{"compound": "ScTaO4", "space_group": "I4_1/a, tetragonal", "method": "GGA-PBE", "computed least direct gap [eV]": 4.09}
{"compound": "U4CN3", "space_group": "Pm-3m, cubic", "method": "r2SCAN meta-GGA", "volume [Å³/atom]": 15.0}
{"compound": "NiGaF6", "space_group": "P-1, triclinic", "method": "r2SCANh", "largest atomic moment [μB]": 0.90, "magnetisation [T]": 0.13, "lead of parallel spins over the best other order [meV per magnetic atom]": 0.0}
{"compound": "K2RuO4", "space_group": "P-62m, hexagonal", "method": "r2SCAN meta-GGA", "energy of formation [eV/atom]": -1.47}
{"compound": "LiAg3Sn2Te4", "space_group": "P4mm, tetragonal", "method": "HSEsol", "net moment [μB/atom]": 0.00}
{"compound": "CeSc3Al4", "space_group": "R-3m, rhombohedral", "method": "r2SCAN meta-GGA", "shear modulus [GPa]": 42, "Young's modulus [GPa]": 107}
{"compound": "Rb2KAgH5", "space_group": "I4/mcm", "method": "r2SCAN meta-GGA", "net moment [μB/atom]": 0.00}
{"compound": "Se3I2Br2", "space_group": "P-1, triclinic", "method": "r2SCAN+rVV10", "energy of formation [eV/atom]": 0.00}
{"compound": "MnNi4RuPt2", "space_group": "I4/mmm, tetragonal", "method": "r2SCAN meta-GGA", "net moment [μB/atom]": 1.23}
{"compound": "marcasite-type RuP2", "method": "r2SCAN+rVV10", "energy of formation [eV/atom]": -0.70}
{"compound": "YbLu2Te4", "space_group": "Cmmm, orthorhombic", "method": "r2SCAN+rVV10", "remark": "the magnetic order is undecided", "net moment [μB/atom]": 0.04}
{"compound": "CsCoCl4", "space_group": "P2_1/c, monoclinic", "method": "r2SCAN+U", "computed least direct gap [eV]": 0.82}
{"compound": "GaAlTe2", "space_group": "Cm, monoclinic", "method": "r2SCAN with spin-orbit coupling", "spin splitting at the valence edge in r2SCAN [meV]": 1, "Rashba coefficient of the valence edge in r2SCAN [eV Å]": 0.14, "share of the valence edge's spins on one axis in r2SCAN [%]": 89, "overall share of the valence edge's spins on one axis in r2SCAN [%]": 89, "spin splitting at the conduction edge in r2SCAN [meV]": 10}
{"compound": "CuCoO2(OH)2", "space_group": "Pmc21", "method": "r2SCAN+rVV10", "volume [Å³/atom]": 7.5}
{"compound": "BaCuSF", "space_group": "Cmcm, orthorhombic", "method": "r2SCANh", "energy of formation [eV/atom]": -2.32}
{"compound": "Hf2Pd2In", "space_group": "P4_2/mnm, tetragonal", "system": "spin-unpolarized", "method": "r2SCAN meta-GGA", "density [g/cm³]": 12.05, "cohesive energy [eV/atom]": 5.35, "states at Fermi level [per eV per atom]": 0.509}
{"compound": "Tl2ZnS4", "space_group": "Fd-3m, cubic", "method": "HSE06+D3", "computed least direct gap [eV]": 1.14, "density [g/cm³]": 6.52}
{"compound": "Ba2ScVO6", "space_group": "Fm-3m, cubic", "system": "gap: HSE06, wavelength: 589, thickness: 500", "method": "an independent-particle absorption spectrum (r2SCAN+rVV10, shifted to HSE06's gap)", "computed height of the onset of absorption above the band gap [eV]": 0.30, "spread of the onset of absorption between polarisations [eV]": 0.00, "absorption coefficient at 589 nm [per μm]": 0.00, "limiting solar efficiency of a film 500 nm thick [%]": 4.6, "refractive index at 589 nm": 2.51, "birefringence at 589 nm": 0.000}
{"compound": "NbTeBr3", "space_group": "P2/c, monoclinic", "method": "r2SCAN+rVV10", "net moment [μB/atom]": 0.00}
{"compound": "Co3Al3Cr2O12", "space_group": "R3, rhombohedral", "method": "r2SCAN meta-GGA", "net moment [μB/atom]": 0.00}
{"compound": "BaSr2Mn6N6", "space_group": "R-3", "method": "r2SCAN+rVV10", "volume [Å³/atom]": 14.1}
{"compound": "Cs2CrCl4", "space_group": "C2/c", "method": "r2SCAN+U", "volume [Å³/atom]": 32.9}
{"compound": "RuOsP8", "space_group": "P2_1, monoclinic", "method": "r2SCAN meta-GGA", "density [g/cm³]": 5.68, "energy above competing phases [meV/atom]": 7, "cohesive energy [eV/atom]": 4.64}
{"compound": "Rb3BO3", "space_group": "P6_3/m, hexagonal", "method": "GGA-PBE", "computed least direct gap [eV]": 0.88}